Crystal & Space group & System & Theory & Remark & Result \\
\hline
bare Ir(111) & - & C atom (in C6H18HfN3; bonded to 3 H and N; C-N 1.45 Å) of the adsorbed product of the step Hf(NMe2)4 → Hf(NMe2)3* + NMe2*, coverage 0.98 per nm² & r2SCAN ΔSCF on r2SCAN+rVV10 geometries & not checked against measurements; the product may have lower forms & initial-state part of the C 1s shift (relative to C bonded to 3 H and N in gaseous Hf(NMe2)4, after adding the adsorbate-free surface's work function) 1.82 eV \\
hydroxylated m-HfO2(-111), OH_t = 2.3 nm⁻² and OH_br = 2.3 nm⁻² (t = terminal, br = bridging) & - & reaction O-H* + HfCl4 → O-HfCl3* + HCl (first ligand exchange), periodic surface cell, 1.31 nm² & HSE06-D3(BJ)//r2SCAN+rVV10 & not checked against measurements & reaction energy (from the separated reactants to the separated products) -2.05 eV; reaction energy (from the separated reactants to the adsorbed products, before desorption) -2.42 eV; desorption energy of the gaseous product 0.36 eV \\
titanium (Ti) & P6_3/mmc & interstitial hydrogen diffusion, highest saddle point along the three-dimensional migration path, H with 3 Ti in its first coordination shell & r²SCAN & rough, from a coarse k-mesh & relaxation volume 4.6 Å³ \\
oxidative reaction of H2O2 with the Ge–H bond of Ge(SiH3)2(OH)–H (a molecular model of SiGe) in aqueous medium & - & +3 explicit H2O, 1 M etchant, 1-step oxidation & ωB97M-V/SMD//B3LYP-D4 & this method missed its lab check & electronic energy of the reactant complex relative to the separated reactants -34.1 kJ/mol; electronic energy of the product complex relative to the separated reactants -423.2 kJ/mol \\